compound & space group & functional & result \\
\hline
NbWPd & P4/nmm & r²SCAN & electrons per atom (filled shells, Nb 4d) 4.1; band centre from the Fermi level (filled shells, Nb 4d) -2.87 eV; electrons per atom (filled shells, W 5d) 4.9; band centre from the Fermi level (filled shells, W 5d) -2.80 eV; electrons per atom (filled shells, Pd 4d) 9.2; band centre from the Fermi level (filled shells, Pd 4d) -3.77 eV \\
Al1 O13 Pb4 Sb3 & R3m, #160 & r²SCAN & electrons per atom (filled shells, Pb 6s) 1.8; band centre from the valence band top (filled shells, Pb 6s) -5.48 eV; electrons per atom (filled shells, Pb 6p) 1.0; band centre from the valence band top (filled shells, Pb 6p) -3.20 eV; electrons per atom (filled shells, Al 3p) 0.7; band centre from the valence band top (filled shells, Al 3p) -3.92 eV \\
K2 O6 Te1 Ti1 & R3, #146 & r²SCAN & electrons per atom (filled shells, K 3p) 6.0; band centre from the valence band top (filled shells, K 3p) -11.05 eV; electrons per atom (filled shells, Ti 3d) 1.9; band centre from the valence band top (filled shells, Ti 3d) -2.36 eV; electrons per atom (filled shells, Te 5s) 0.7; band centre from the valence band top (filled shells, Te 5s) -8.43 eV \\
C9H7NO4 & P21 & r2SCAN+rVV10 & electrons per atom (filled shells, C 2p) 2.7; band centre from the valence band top (filled shells, C 2p) -4.54 eV; electrons per atom (filled shells, H 1s) 0.6; band centre from the valence band top (filled shells, H 1s) -5.61 eV; electrons per atom (filled shells, O 2p) 4.5; band centre from the valence band top (filled shells, O 2p) -3.67 eV \\
Ba2 Cl7 Sc1 & P21/c, #14 & r2SCAN+rVV10 & electrons per atom (filled shells, Ba 5p) 6.0; band centre from the valence band top (filled shells, Ba 5p) -10.91 eV; electrons per atom (filled shells, Sc 3d) 1.5; electrons per atom (filled shells, Cl 3p) 5.6; band centre from the valence band top (filled shells, Cl 3p) -1.59 eV \\
Mn1 Ni1 Pt3 & Cmcm, #63 & r²SCAN & electrons per atom (filled shells, Mn 3d) 5.5; band centre from the Fermi level (filled shells, Mn 3d) -2.86 eV; electrons per atom (filled shells, Ni 3d) 8.7; band centre from the Fermi level (filled shells, Ni 3d) -2.12 eV; electrons per atom (filled shells, Pt 5d) 9.0; band centre from the Fermi level (filled shells, Pt 5d) -3.45 eV \\
Br6 In1 K1 Mn2 & C2/c, #15 & r2SCAN+U+rVV10 & electrons per atom (filled shells, K 3p) 6.0; band centre from the valence band top (filled shells, K 3p) -13.14 eV; electrons per atom (filled shells, Mn 3d) 5.2; band centre from the valence band top (filled shells, Mn 3d) -4.02 eV; electrons per atom (filled shells, In 5s) 1.9; band centre from the valence band top (filled shells, In 5s) -2.20 eV \\
Ac1 K1 Se4 & P4/nbm, #125 & r2SCAN+rVV10 & electrons per atom (filled shells, K 3p) 6.0; band centre from the valence band top (filled shells, K 3p) -13.73 eV; electrons per atom (filled shells, Ac 6d) 1.9; electrons per atom (filled shells, Ac 5f) 0.4; band centre from the valence band top (filled shells, Ac 5f) -2.62 eV; electrons per atom (filled shells, Se 4p) 4.4 \\
LaRhIrSb2 & P4/nmm & r²SCAN & electrons per atom (filled shells, La 5d) 2.2; band centre from the Fermi level (filled shells, La 5d) -2.57 eV; electrons per atom (filled shells, La 4f) 0.2; band centre from the Fermi level (filled shells, La 4f) -1.83 eV; electrons per atom (filled shells, Rh 4d) 8.5; band centre from the Fermi level (filled shells, Rh 4d) -2.56 eV \\
Mg3CuZn8 & R3m & r²SCAN & electrons per atom (filled shells, Cu 3d) 9.8; band centre from the Fermi level (filled shells, Cu 3d) -3.04 eV; electrons per atom (filled shells, Zn 3d) 10; band centre from the Fermi level (filled shells, Zn 3d) -8.08 eV \\
Ba2 In4 Pd3 Sn1 & P-4m2, #115 & r²SCAN & electrons per atom (filled shells, Ba 5p) 5.9; band centre from the Fermi level (filled shells, Ba 5p) -13.71 eV; electrons per atom (filled shells, Pd 4d) 9.4; band centre from the Fermi level (filled shells, Pd 4d) -2.81 eV; electrons per atom (filled shells, In 5s) 1.3; band centre from the Fermi level (filled shells, In 5s) -5.45 eV \\
B2 In1 Ir2 & I4/mmm, #139 & r²SCAN & electrons per atom (filled shells, Ir 5d) 7.8; band centre from the Fermi level (filled shells, Ir 5d) -4.13 eV; electrons per atom (filled shells, In 5s) 1.0; band centre from the Fermi level (filled shells, In 5s) -7.39 eV; electrons per atom (filled shells, In 5p) 2.3; band centre from the Fermi level (filled shells, In 5p) -4.62 eV \\